{"compound": "C2 Si1 Ta1", "space_group": "No. 160", "system": "uniaxially strained by -2.4% along [1-100], zero transverse strain", "method": "rVV10", "average DOS within approximately ±0.2 eV of the Fermi level [states/eV per atom]": 0.398, "mean carrier speed at the Fermi energy [10⁵ m/s]": 3.576}
{"compound": "Cr1 Fe1 Ge1", "space_group": "No. 194", "method": "DFT (PBEsol)", "average DOS within approximately ±0.2 eV of the Fermi level [states/eV per atom]": 0.840, "electron spin polarization in an energy window around E_F [%]": 19.30, "max. atomic spin moment m_s [μ_B]": 2.015}